First-principles data

[LDA] antifluorite magnesium plumbide: ΔEf = -0.1 eV atom⁻¹ [observed: formation enthalpy -52.72 kJ/mol]
[PBE] Al₂Nb₃Ti₃C₄ in P3̄m1, #164, -1.5% (101̄0) biaxial strain: c-axis lattice parameter = 18.64 Å, density ρ = 5.642 g/cm3, average nearest-neighbor distance = 2.249 Å, minimum first-shell distance around Nb = 2.152 Å, maximum first-shell bond length around niobium = 2.232 Å, strain component in the direction normal to (101̄0) = 0.770 %
[PBE] rutile titanium dioxide: density ρ = 4.135 g/cm3, average nearest-neighbor distance = 1.962 Å, lattice parameter a = 4.648 Å, c-axis lattice parameter = 2.970 Å, average distance from the Ti site to its 6 nearest neighbors = 1.976 Å [observed: density 4.28 g/cm³ (rutile), a = 4.58, c = 2.95 Å (rutile)]
[PBEsol] Pt2Pd2GeSi in Cm, -2.4% uniaxial strain along [010]: volume = 16 Å³/atom
[HSE06] Ge2SSe, sheet: VBM depth below vacuum = 4.5 eV
[HSE06] orthorhombic calcium chloride in Pnnm, #58: calculated bandgap energy = 7.1 eV [observed: band gap 10.5 eV (single crystal, XPS and quantum yield)]
[optB88-vdW] Al₃B₅N₈ in P3m1, #156: calculated bandgap energy = 0.0 eV
[r2SCAN] MoWNb₂Si₈ in Cmm2, #35: ΔEf = -0.4 eV atom⁻¹
[PET-OMat-S (machine-learned potential)] titanium arsenide (TiAs) in Fm3̄m, #225, -3% (001) biaxial strain: E(ε) − E(0) = 31.90 meV/atom, mean biaxial stress (tension positive) = -10.49 GPa
[WC] niobium dioxide (NbO₂) in I4₁/amd, #141: ΔEf = -2.7 eV atom⁻¹ [observed: NbO2 (I41/a): formation enthalpy -796.2 kJ/mol (298 K)]
[PET-OMAD-S (machine-learned potential)] Al₂Ga in C2/c, #15, at 16 GPa: volume = 14 Å³/atom
[PBEsol] zinc silicon nitride (ZnSiN₂) in P3m1, #156, uniaxial strain ε = +1% along [0001] (remark: without LO-TO splitting): highest phonon wavenumber at q = 0 (without LO–TO splitting) = 992 cm-1